crystal  symmetry  functional  remark  alloy formation enthalpy from the F-43m parent compounds BaSrHg4 and BaSrCd4 [meV/atom]
BaSrCdHg3  R3m  rMS-RPBEl  doubtful: it includes the strain energy of another functional's geometry  -12.94